DFT results

compound & case & functional & remark & shortest bond from adsorbate N to surface Zn [Å] \\
\hline
pyridine adsorbed on fluorinated wurtzite ZnO(0001), with 5.6 bridging F per nm² & non-dissociative adsorption, θ = 0.92 nm⁻² & r2SCAN+rVV10 & the slab has an unscreened polarization field; a bond of the surface opens & 2.06 \\